We ran MACE-MPA-0 (machine-learned potential) on rhombohedral germanium monosulfide (R3m, No. 160) and found that its bulk elastic modulus is 46 GPa. In the lab, GeS (alpha-SnS type, Pnma) shows a bulk modulus of 40.7 GPa.
When monoclinic Sc<sub>2</sub>MgGeO<sub>6</sub> (P2<sub>1</sub>/c, No. 14) is calculated with MACE-MPA-0 (machine-learned potential), the bulk elastic modulus is 160 GPa.
We ran PET-OMat-S (machine-learned potential) on MgYAuIn (F-43m) and found that its bulk elastic modulus is 66 GPa.
When rock-salt KCl (Fm-3m) is calculated with PBE+D3(BJ), the bulk elastic modulus is 22 GPa. As measured, it has a bulk modulus of 17.4 GPa (ultrasonic).